First-principles data

DFT-HSE06 run on diamond cubic elemental silicon, complex formed by S at a substitutional site and an interstitial Ni atom, lowest-energy configuration for each charge state finished: lowest principal value of the elastic dipole (positive if it expands the crystal) (charge +2, Fermi level at the valence band top) = 1.8 eV, middle principal value of the elastic dipole (positive if it expands the crystal) (charge +2, Fermi level at the valence band top) = 3.8 eV, highest principal value of the elastic dipole (positive if it expands the crystal) (charge +2, Fermi level at the valence band top) = 7.0 eV
DFT-HSE06 run on rutile stannic oxide, Sb substituting for Sn, lowest-energy configuration for each charge state (remark: not checked against measurements) finished: lowest principal value of the elastic dipole (positive if it expands the crystal) (charge +1, Fermi level at the valence band top) = -6.1 eV, middle principal value of the elastic dipole (positive if it expands the crystal) (charge +1, Fermi level at the valence band top) = -4.0 eV, highest principal value of the elastic dipole (positive if it expands the crystal) (charge +1, Fermi level at the valence band top) = -1.1 eV
DFT-r2SCAN run on 4H-carborundum, complex formed by Mg substituting for Si and Mg substituting for Si, lowest-energy configuration for each charge state (remark: the spin is unsure; not checked against measurements) finished: lowest principal value of the elastic dipole (positive if it expands the crystal) (charge -1, Fermi level at the valence band top) = 17.4 eV, middle principal value of the elastic dipole (positive if it expands the crystal) (charge -1, Fermi level at the valence band top) = 20.6 eV, highest principal value of the elastic dipole (positive if it expands the crystal) (charge -1, Fermi level at the valence band top) = 25.5 eV
DD-r2SCAN run on wurtzite gallium(III) nitride, complex formed by Be substituting for Ga and Mn substituting for Ga, lowest-energy configuration for each charge state (remark: not checked against measurements) finished: lowest principal value of the elastic dipole (positive if it expands the crystal) (charge -1, Fermi level at the valence band top) = -8.8 eV, middle principal value of the elastic dipole (positive if it expands the crystal) (charge -1, Fermi level at the valence band top) = -6.1 eV, highest principal value of the elastic dipole (positive if it expands the crystal) (charge -1, Fermi level at the valence band top) = -4.6 eV
DFT-r2SCAN run on α-Al2O3 (space group R-3c), Ge on Al's site next to a vacancy of Al, in its lowest form at each charge (remark: the supercell may bias an open shell's anisotropy; not checked against measurements) finished: lowest principal value of the elastic dipole (positive if it expands the crystal) (charge -1, Fermi level at the valence band top) = 4.2 eV, middle principal value of the elastic dipole (positive if it expands the crystal) (charge -1, Fermi level at the valence band top) = 6.0 eV, highest principal value of the elastic dipole (positive if it expands the crystal) (charge -1, Fermi level at the valence band top) = 7.4 eV
DD-r2SCAN run on monoclinic hafnium dioxide, complex formed by S substituting for O and an interstitial Cu atom, lowest-energy configuration for each charge state (remark: the supercell may bias an open shell's anisotropy; not checked against measurements) finished: lowest principal value of the elastic dipole (positive if it expands the crystal) (charge +2, Fermi level at the valence band top) = 7.7 eV, middle principal value of the elastic dipole (positive if it expands the crystal) (charge +2, Fermi level at the valence band top) = 13.0 eV, highest principal value of the elastic dipole (positive if it expands the crystal) (charge +2, Fermi level at the valence band top) = 32.5 eV
DFT-HSE06 run on zinc blende gallium(III) arsenide, complex formed by antisite Ga on the As sublattice and Mg substituting for Ga, lowest-energy configuration for each charge state finished: lowest principal value of the elastic dipole (positive if it expands the crystal) (charge +3, Fermi level at the valence band top) = 10.6 eV, middle principal value of the elastic dipole (positive if it expands the crystal) (charge +3, Fermi level at the valence band top) = 10.9 eV, highest principal value of the elastic dipole (positive if it expands the crystal) (charge +3, Fermi level at the valence band top) = 10.9 eV
DFT-r2SCAN run on HfSiO4 (space group I41/amd), N on O's site next to a vacancy of O, in the lowest form on its migration path (remark: a rival form or path lies close; not checked against measurements) finished: lowest principal value of the elastic dipole (positive if it expands the crystal) (charge -1, Fermi level at the valence band top) = -3.5 eV, middle principal value of the elastic dipole (positive if it expands the crystal) (charge -1, Fermi level at the valence band top) = 0.2 eV, highest principal value of the elastic dipole (positive if it expands the crystal) (charge -1, Fermi level at the valence band top) = 0.5 eV